clean molybdenum (110) versus OH-terminated amorphous HfO2 (6.7 OH/nm²), initial uptake of tetrakis(dimethylamido)hafnium after the inhibitor pyridine (100 Pa; a full layer wherever it stays), precursor supplied at 10 Pa by transition-state theory on rev-vdW-DF2//r²SCAN+rVV10 (no better than guessing on published processes) (remark: this method missed its lab check on sticking probabilities; first steps on ideal surfaces, not a film's selectivity; one patch of a glass that a learned potential made; this approach missed its lab check on selectivity) => log10 of the uptake selectivity for Mo(110) over HfO2 (ratio of rates) at 150 °C -28.1, log10 of the uptake selectivity for Mo(110) over HfO2 (ratio of rates) at 250 °C -24.7, log10 of the uptake selectivity for Mo(110) over HfO2 (ratio of rates) at 350 °C -22.1